DFT results

Mo5S3Se7 (space group Cm) by PET-OMAD-S+D3(BJ) (machine-learned potential) (remark: without LO-TO splitting) => highest Γ-point phonon frequency 425 1/cm
pyrochlore In₂Ge₂O₇, Rh at the Ge position (Rh_Ge), 1 out of 8 by HSE12s => computed energy gap between occupied and unoccupied states 2.182 eV, net spin magnetisation per cell 1 μB, highest spin magnetic moment among all atomic sites 0.695 μB